First-principles data

Formula, Symmetry, Case, Theory, Remark, Result
Ba2NdSbO6, R-3, -, r2SCAN, 4f levels left out, energy above hull 0.0 meV/atom; density 6.68 g/cm³; formation energy with spin-orbit coupling -2.849 eV/atom
Mg5O6V, C2/m, at 300 K, r2SCAN+U, -, lattice thermal conductivity 31 W/(m K); isotopically pure lattice thermal conductivity 32 W/(m K); lattice thermal conductivity in 100 nm grains 17 W/(m K); lattice thermal diffusivity 9.4 mm²/s; isochoric heat capacity 3.27 MJ/(m³ K); heat capacity weighted anharmonic linewidth percent of frequency 0.68
Ba3H2O5Sc2, I4/mmm, -, r2SCAN, -, rms displacement along one axis at 298 K (Ba) 0.087 Å; rms displacement along one axis at 298 K (Sc) 0.070 Å; rms displacement along one axis at 298 K (O) 0.096 Å; rms displacement along one axis at 298 K (H) 0.179 Å
F3Y, Pm-3m, -, r2SCAN, -, mean phonon frequency (Y) 207 cm-1; mean phonon frequency (F) 235 cm-1